Compound, Space group, Functional, Remark, La2Zn6Ge3–La2Zn6Sn3 mixing energy (P-62m endmembers as reference) [meV per atom]
lanthanum zinc tin germanide La2Zn6SnGe2, Amm2, LAK, doubtful: it includes the strain energy of another functional's geometry, 10.70